First-principles data

| formula | space group | system | functional | remark | result |
|---|---|---|---|---|---|
| (101)-oriented α-cristobalite SiO2 with a single-silanol surface concentration of 4.9 × 10¹⁴ cm⁻² | - | Si atom (in C4H13N2O3Si; bonded to H and 2 N, and to O of the surface) of the adsorbed product of the step O-SiH(NMe2)2* + O3 → O-SiH(NMe2)(NMeCH2-OOOH)* (earlier: SiH(NMe2)3 binds at O-H and loses NMe2 as HNMe2), adsorption density 0.61 nm⁻² | r²SCAN+rVV10 | the product may have lower forms | d(Si–H) 1.48 Å; length of the shortest silicon–nitrogen bond 1.72 Å; max. Si-N bond distance 1.75 Å; Si–O bond length to the surface 1.63 Å; height h above the top non-H atom of the adsorbate-free slab 1.6 Å |
| amorphous In-Ga mixed oxide with a molar In-to-Ga ratio of 1:5 | - | Ga atom (bonded to 5 O at 1.87 to 2.14 Å), quenched structure 3, no defects | LAK on r²SCAN geometries | such values missed their lab check; a learned potential made the glass | gallium-71 quadrupolar coupling C_Q -19.2 MHz |
| reconstructed amorphous InGaZnO4 with OH, plus 5.2 HCl per nm² | - | recoil ejection of H2O from the surface, centre-of-mass kick of H2O away from the surface along its normal, not covalently bonded, O lying 1.08 Å below the highest atom, 1.16 nm² cell, 0 K | r²SCAN+rVV10 on r²SCAN geometries | not checked against measurements; a learned potential made the glass | unrelaxed removal energy of neutral H2O (all atoms fixed) 1.31 eV |
| non-crystalline SiOCN with 11 atom % H (represented by Si40O40N18C10H14) | - | reaction Si-O + HCl → Si-Cl + H-O of one molecule with one Si-O bond, at a typical Si–O–Si linkage of 142°, breaking bond 1.6 Å, target Si bonded to 4 O, leaving O to 2 Si | PBE0-D3(BJ) on r²SCAN+rVV10 geometries | not checked against measurements; the glass is a bond-switching model | insertion energy of the intact molecule from the gas phase to a site beside the bond in the empty glass -0.22 eV |
| hydroxylated bixbyite In2O3(111), with 3.4 bridging OH per nm² | - | surface In atom (bonded to 5 O, and to O of the adsorbate; 1.4 Å below the adsorbate-free surface's top heavy atom; one of 2 alike) beside reacted hexafluoroacetylacetone (enol) (split into C5HF6O2 (on In) and H (on O)), coverage 0.56 per nm² | r²SCAN+rVV10 | other products may be lower | length of the shortest indium–oxygen bond 2.12 Å; max. In-O bond distance 2.30 Å; In–O bond length to the adsorbate 2.32 Å |
| GaAs | F-43m | Se on As's site at the Ga core of the Lomer edge dislocation, Burgers vector 1/2⟨110⟩, line along ⟨110⟩, glide plane (001), core structure: 5/7 ring, one defect per 16.0 Å of line | HSE06 on r²SCAN geometries | the same calculation in r2SCAN missed its lab check in Si; includes the potential of a charged line, which depends on the cell; the crystal between the cell's cores is strongly sheared | defect–dislocation interaction energy, attraction counted as positive, Fermi energy 0.28 eV above the valence band edge 0.86 eV; defect–dislocation interaction energy, attraction counted as positive, Fermi energy 0.69 eV above the valence band edge 0.86 eV |
| amorphous oxide with a metal composition of In:Ga:Zn = 3:1:1 | - | In atom (bonded to 6 O; 3.58 Å from the defect) at interstitial H (charge +1; as a hydroxyl; nearest metals Zn at 2.3 Å, Zn at 2.5 Å, In at 2.6 Å, In at 2.8 Å and In at 2.8 Å) | r²SCAN | not checked against measurements; a learned potential made the glass; includes a lasting rearrangement of the glass; without the cell's charged background, about 0.2 eV higher per unit of positive charge; with the core hole its sign may differ | initial-state In 1s core-level binding energy shift relative to the In average in the defect-free film -0.12 eV; In 1s binding energy shift in the initial-state approximation, relative to the same atom without the defect -0.02 eV |
| partially F-substituted H–Si(111), one H per top Si atom before 7.8 H→F exchanges per nm² | - | one impact of a neutral 25 eV Ar atom, incident along the surface normal, aim point 0.1 Å from the topmost Si, trajectory 0.10 Å from F (1.6 Å above the top) and 0.10 Å from a top Si, T = 0 K, depth measured down from the topmost host atom (negative above) | r²SCAN molecular dynamics | one trajectory, not a mean | depth of the impinging particle after 91.9 fs of simulation time -2.84 Å; depth of the impinging particle after 132.7 fs of simulation time -3.09 Å; depth of the impinging particle after 174.7 fs of simulation time -3.43 Å; depth of the impinging particle after 216.7 fs of simulation time -3.87 Å; depth of the impinging particle after 258.7 fs of simulation time -4.36 Å; depth of the impinging particle after 300.7 fs of simulation time -4.86 Å |
| ZrSi2 | Cmcm, no. 63 | solute Sn atoms, element-rich limits at μ_i = μ_i(pure element) or where a vacancy formation energy reaches zero, other compounds neglected | optB86b-vdW on r²SCAN geometries | not checked against measurements | equilibrium interstitial diffusion activation energy Q in the Zr-rich limit, measured from its lowest-energy site 6.25 eV; equilibrium interstitial diffusion activation energy Q in the Si-rich limit, measured from its lowest-energy site 5.24 eV |
| LaCl3(10-10) | - | ligand transfer Cl* + H(Me2amd) → Me2amd* + HCl (Me2amd = N,N'-dimethylacetamidinate), which hands Me2amd to a top La atom (originally bonded to 8 Cl), surface unit cell of 1.96 nm² | r²SCAN+rVV10 | - | ZPE(TS) − ZPE(adsorbed state) -0.20 eV; ZPE correction to the transition-state energy (vs. separated reactants) -0.10 eV; zero-point correction to the adsorption energy before reaction 0.1 eV; ZPE correction to the reaction energy (separated reactants → separated products) -0.12 eV |
| W(NtBu)2(NMe2)2 adsorbed on a free monolayer of MoS2, with one top S in 16 missing | - | molecular adsorption, coverage 0.72 nm⁻² | r²SCAN+rVV10 | the gap nearly closes, so it's sensitive to the cell and method | d_min(H_ads···S_surf), nonbonded 2.87 Å |
| hexagonal La2O3 | P-3m1 | F on O's site next to N on O's site, charge -1, spin 1/2, on the O site with 6 La at a mean 2.73 Å and the O site with 4 La at a mean 2.39 Å, about Cs symmetry, nucleus: La with 7 O at 2.36 to 2.90 Å, with the most spin, mean of 2 alike | PBEsol on HSE06 geometries | hardly checked against measurements for such a metal; this charge is never the stable one; the defect's images may have set the spin's place; the orbital term is left out, and may be large; the isotropic part lacks core polarization | ¹³⁹La isotropic hyperfine coupling constant 10.4 MHz; ¹³⁹La dipolar hyperfine term A_dip (A∥ = A_iso + 2A_dip) 5.90 MHz |
| BPSG (Si28B6P4O75 model, Si:B:P = 14:3:2) | - | reaction Si-O + H2S → Si-SH + H-O of one molecule with one Si-O bond, at a typical Si–O–Si linkage of 150°, breaking bond 1.61 Å, target Si bonded to 4 O, leaving O to 2 Si | transition-state theory on r²SCAN+rVV10 | not checked against measurements; the glass is a bond-switching model; no tunnelling or back reaction | log10 of the frequency factor in s⁻¹ at 900 °C, zero-point term included 11.1 |
| the reaction RuCl2(CO)3* → RuCl(CO)3* + Cl* on Al-terminated RuAl(100) precovered with 3.7 Cl per nm² | - | 1.07 nm² cell | optB88-vdW//rev-vdW-DF2 | the same calculation in rev-vdW-DF2 missed its lab check on clean surfaces' barriers; the barrier may be too high, as the path starts above the reactants' lowest state; the search may have missed a lower arrangement of the layer | energy barrier for the surface reaction from the adsorbed initial state 0.90 eV; apparent activation energy relative to the gas-phase reactant -3.38 eV |
| V2N | P-31m, no. 162 | C at a vacancy trap on the N sublattice, lowest in energy of the symmetry-distinct N sites | r²SCAN | not checked against measurements; the lowest interstitial has a host atom off its site, which may take a high barrier to reach; in the undisturbed crystal it would dissolve less, bind to vacancies more strongly and perhaps move faster | common logarithm of the vacancy content per matrix atom that puts half of the C in C–vacancy complexes at 100 °C -30.3; common logarithm of the vacancy content per matrix atom that puts half of the C in C–vacancy complexes at 400 °C -16.7; common logarithm of the vacancy content per matrix atom that puts half of the C in C–vacancy complexes at 800 °C -10.4 |
| gaseous PdCpH | - | name: (cyclopentadienyl)hydridopalladium | PBE0-D3(BJ)//ωB97X-D3(BJ) | - | ΔE(singlet → triplet) excluding zero-point energy 0.37 eV |
| wurtzite ZnO | P63mc, no. 186 | missing zinc atom neighboring a copper substitutional on zinc (v_Zn–Cu_Zn), N↑ − N↓ equivalent to 2 μB at q = -1 and 1 μB at q = -2, higher-lying local minimum at q = -1 | DD-r²SCAN | such values missed their lab check | PL FWHM (0 K, electron capture, initial charge -1) 0.42 eV |
| OH/H-terminated Ge(100)-(2×1) (one of each per dimer, all OH on the same side of the dimer row) | - | gain peak (mostly the bend of OH bonded to Ge) in the infrared difference spectrum (after less before, reacting groups only, field normal to the surface, 20 cm-1 line width) of the step O-H* + Hf(NMe2)4 → O-Hf(NMe2)3* + HNMe2, 1.3 nm² supercell | r²SCAN+rVV10 | not checked against measurements; the product may have lower forms | increase in infrared intensity per cell (equivalent single line of the same height) 5.2 km/mol |
| ordered In0.5Al0.5P | P-4m2, no. 115 | potassium at an interstitial site (K_i) | DD-RSH-CAM | the carriers may be the host's own; a lower state may be missing; a further charge may be stable; this method missed its lab check | only stable charge state q 1 e |
| C on Ga's site with added H near the interface of Al2O3 on GaN(0001) | - | at a depth of 1.3 Å in GaN, measured from interface 1 between its Ga face (0001) and Al2O3 | HSE06 | one site in one model | total spin magnetization in charge state 0 0.00 μB |
| gas-phase dissociation P(SiMe3)Cl2 → PCl2 + SiMe3 | - | - | PBE0-D3(BJ)//ωB97X-D3(BJ) | not checked against measurements | BDE(0 K) 2.81 eV |
| tetragonal BaTiO3 | P4mm | Li on Ti's site | HSE06 | the perfect host is probably unstable at 0 K; the carriers may be the host's own; a charge may not be stable; the host's gap is unsure | charge-state transition level (+/0) referenced to the VBM 0.43 eV; charge-state transition level (+/0) under the CBM 2.92 eV |
| 4H-SiC | P63mc, no. 186 | magnesium substitutional on silicon neighboring a magnesium substitutional on silicon (Mg_Si–Mg_Si), 4H polytype, charge +1, spin 5/2, on the hexagonal site of Si and the quasi-cubic site of Si, about Cs symmetry, nucleus: C with 3 Si at 1.84 to 1.85 Å and 1 Mg at 2.11 Å, 3.26 Å from the atom with the most spin | HSE06 | - | ¹³C Fermi contact term a 7.75 MHz; b(¹³C) (where A∥ = a + 2b) 5.80 MHz; Voronoi spin population of the atom 0.320 electrons; PAW-sphere s spin population of the atom 0.011 electrons; PAW-sphere p spin population of the atom 0.177 electrons |
| γ-InSe (R3m) with As on 3.12% of the Se sites (5.3×10²⁰ cm⁻³) | - | bulk layered crystal, periodic array of neutral dopants, site beside 3 In (in its layer's lower half, along z), at the undoped r2SCAN+rVV10 lattice, site symmetry 3m, no spin-orbit coupling | r²SCAN on r²SCAN+rVV10 geometries | not checked against measurements; another form is close in energy, and other methods may prefer it | number of free holes per dopant atom 1 |
| rutile GeO2(110) fluorinated to 5.6 terminal F and 5.6 bridging F per nm² | - | etch step *GeF + HCl(g) → *GeF-Cl + H (on 1 O) (HCl splitting its H-Cl bond), 1.07 nm² supercell | r²SCAN+rVV10 | sensitive to the slab's thickness | ZPE correction to the reactant adsorption energy 0.03 eV |
| Co(CH2CHCH2)(CO)3 on Si-terminated CoSi2(111) with 5.4 preadsorbed CH3 per nm² | - | 1.49 nm² surface supercell | rev-vdW-DF2 | this method missed its lab check on clean surfaces; the surface itself rearranges | binding energy to the surface (negative if bound) -1.70 eV |
| Rh atom inserted into amorphous MgSiO3 | - | mean of per-cell minimum-energy sites | DD-PBE0 on r²SCAN geometries | not checked against measurements; a learned potential made the glass | charge-state transition level (3+/2+) referenced to the VBM 2.67 eV; charge-state transition level (2+/+) referenced to the VBM 3.24 eV; charge-state transition level (+/0) referenced to the VBM 5.14 eV; charge-state transition level (0/−) referenced to the VBM 5.42 eV |
| WS2 (monolayer) | - | one impact of a neutral 25 eV Ar atom, incident perpendicular to a 0 K slab, targeted 0.1 Å from the middle of the widest opening between the top atoms, undeflected path passing 1.73 Å from one top S atom and 1.87 Å from another, depths positive below and negative above the uppermost host atom | r²SCAN molecular dynamics | one trajectory, not a mean | potential energy change at 80.7 fs 20.19 eV; potential energy change at 164.4 fs 16.90 eV; potential energy change at 195.8 fs 7.88 eV; potential energy change at 204.8 fs 7.19 eV; potential energy change at 222.1 fs 5.16 eV; potential energy change at 265.1 fs 6.70 eV |
| Si_Ga substitutional defect near the Si3N4/GaN interface, polar-face model | - | at a depth of 0.8 Å in GaN, measured from interface 1 between its Ga face (0001) and Si3N4 | HISS | one site in one model; shallow levels aren't counted | stable charge state across the GaN band gap 1 e |
| R-3c α-Ga2O3 with 1.56% Nb_Ga (Nb concentration 6.5×10²⁰ cm⁻³) | - | periodic array of neutral dopants, at the undoped r2SCAN lattice, site symmetry 3 | r²SCAN | not checked against measurements | average bond length around Nb 2.103 Å; minimum nearest-neighbour distance of Nb 2.060 Å; largest distance from Nb to a nearest neighbor 2.145 Å; Nb off-center displacement 0.00 Å; total magnetic moment per dopant 1.89 μB; ⟨d_NN⟩ of the replaced atom in the pure host 1.999 Å |
| Si-Si bond cleavage in SiH2(SiH3)-SiH3 (a cluster model of silicon) by F⁻ in aqueous solution | - | 6 extra explicit H2O, [etchant] = 1 M, associative alternative to the lowest pathway found | PBE0-D3(BJ)/SMD//B3LYP-D4 | this method missed its lab check; rough, as a constrained structure stands in for a saddle | Gibbs energy of activation at 25 °C taken as the largest increase from the reactants or any preceding minimum 111.5 kJ mol⁻¹ |
| amorphous Si2N2O with 1.7 NH2, 3.4 OH and 3.4 NH per nm² | - | etch step (*NH)2(*O)SiF + HCl(g) → (*NH)(*O)SiClF + *NH2 (HCl breaking the Si-N back bond), at the Si that starts bonded to F at 1.59, O at 1.64, N at 1.69 and N at 1.71 Å, whose 1.71 Å bond breaks, 1.18 nm² cell | transition-state theory on HSE06-D3(BJ)//r²SCAN+rVV10 | r2SCAN+rVV10 missed its lab check on barriers; a higher saddle may lie on the way; a proton is already shared or passed in the adsorbed state; its edge-sharing tetrahedra may be unusually reactive; one patch of a glass that a learned potential made; one site of one small amorphous model; the saddle covers only a later part of the step; the surface is metastable, as it has a lower form | log10(k/s⁻¹) for barrier crossing from the adsorbed state at 25 °C -5.9; log10(k/s⁻¹) for barrier crossing from the adsorbed state at 250 °C 2.1; log10(k/s⁻¹) for barrier crossing from the adsorbed state at 600 °C 6.2 |